Simulation summary

Q: What does r²SCAN give for RhPtGa4 (I41/amd)?
A: The wavelength (dip in reflectance) is 440 nm and the reflectance (dip in reflectance) is 41 %.

Q: What does r2SCAN+rVV10 give for Pb₄I₇Br (P3m1)?
A: The mean Bader charge (Pb) is 1.02 e, the mean Bader charge (I) is -0.50 e and the mean Bader charge (Br) is -0.61 e.